With r2SCAN meta-GGA, we obtain for Ge interstitial in a-Ta2O5 (q = +4, average of the lowest-energy sites of the cells) (remark: a learned potential made the glass) a QTAIM charge of Ge of 2.53 e and a spin moment of the whole cell (N↑ − N↓) of 0.0 μB.
Calculations on Ge migration by the interstitial mechanism in Nb4N3 (I4/mmm) with r2SCAN meta-GGA yield a Bader charge of Ge in the lowest-energy configuration of -0.99 e, a magnetic moment of Ge in the lowest-energy state of 0 μB, a defect-induced volume change upon relaxation, lowest-energy state of 14.9 Å^3, a shortest Ge–Nb interatomic distance in the most stable configuration of 2.39 Å and a shortest Ge–N interatomic distance in the most stable configuration of 3.10 Å.
Calculations on the S–vacancy pair in diamond-cubic Ge (No. 227) (at the measured lattice, charge 0, atom: Ge with 3 Ge at 2.49 to 2.50 Å, 2.0 Å from the defect) with r2SCAN meta-GGA (remark: the ground state's spin is unsure) yield a net Bader charge on Ge in the ground state of 0.03 e and a Bader charge difference Δq of Ge (defective minus pristine crystal) of 0.03 e.
With r2SCAN meta-GGA, we obtain for an added Ge atom in TaC (No. 225) (kick-out configuration on an C site) a q_Bader(Ge) of -0.66 e, a local magnetic moment on Ge of 0 μB, a relaxation volume ΔV_rel of 22.2 Å^3, a shortest germanium-carbon distance of 1.93 Å and a shortest germanium-tantalum distance of 2.46 Å.
Calculations on vacancy-assisted Ge migration in NbB2 (No. 191) (substitutional on the Nb site, paired with V_Nb) with r2SCAN meta-GGA yield a Bader charge of Ge in the lowest-energy configuration of 0.67 e, a magnetic moment of Ge in the lowest-energy state of 0 μB, a defect-induced volume change upon relaxation, lowest-energy state of -1.3 Å^3 and a shortest Ge–B interatomic distance in the most stable configuration of 2.19 Å.